Calculated properties

alpha-Ga2O3 (space group R-3c, rhombohedral) ((10-10) biaxial strain, ε = +2.4%) was studied in DFT-r2SCAN, where its calculated bandgap energy equals 3.06 eV. In experiments on unstrained Ga2O3 (α, corundum, R-3c), the band gap is 5.1 eV. Within SevenNet-0 (machine-learned potential), MnFe3S4 (space group P-42m, tetragonal) (remark: without LO-TO splitting) is found to have a highest Γ-point phonon frequency of 439 cm^-1. Within DFT-PBEsol, CsRbIrCl4Br2 (space group I-4m2, tetragonal) is found to have a min. optical phonon freq. at Γ (imag. as negative) of 38.91 cm^-1. Ni4SnSi3 (space group Cmm2) was studied in DFT-PBEsol, where its θD from elastic constants equals 421.7 K.